DFT results

r²SCAN predicts that Ta3GeB [Cmcm] has a G-modulus of 115 GPa, a Young's modulus of 294 GPa, a lateral contraction ratio ν of 0.28, a crystallographic density Dx of 13.9 g/cm³, a modulus of hydrostatic compression of 222 GPa and a universal anisotropic index of 0.74.